DFT results

DFT (r2SCAN) run on tetragonal Ti4CoZn in P4/mmm finished: reflectance at a wavelength of 450 nm = 52 %, reflectance at a wavelength of 550 nm = 58 %, reflectance at a wavelength of 633 nm = 59 %, reflectance at a wavelength of 650 nm = 59 %
DFT (r2SCAN) run on tetragonal Ti3Zn2 in I4/mmm finished: bulk modulus of elasticity = 114 GPa
DFT (r2SCAN) run on tetragonal IrPdGa2 in P4/mmm finished: L* = 76, CIE a* = -2, b* coordinate in CIELAB colour space = 6, chroma C* = 6
DFT (r2SCAN) run on orthorhombic ScMg2Rh2 in Cmmm finished: Re ε_r at 633 nm wavelength = -8.0, ε″(633 nm) = 12
DFT (r2SCAN) run on monoclinic PdSe2Br in P2/m finished: cell volume per atom = 23 Å³/atom
DFT (r2SCAN) run on EuCu5 in P6/mmm finished: interband contribution to ε_2 at 0.5 eV = 111, interband contribution to ε_2 at 0.75 eV = 61, interband contribution to ε_2 at 1 eV = 34, interband contribution to ε_2 at 1.25 eV = 22, interband contribution to ε_2 at 1.5 eV = 16, interband contribution to ε_2 at 2 eV = 10
r²SCAN+rVV10 run on rhombohedral K4Y3SbSe8 in R-3m finished: energy above hull (E_hull) = 5 meV atom⁻¹, cohesive energy = 4.31 eV per atom, density ρ = 4.27 g cm⁻³, formation energy E_f calculated with spin–orbit coupling (SOC) = -1.740 eV per atom
DFT (r2SCAN) run on L10 MnIr finished: maximum integrated spin magnetization within an atomic sphere = 3.42 μ_B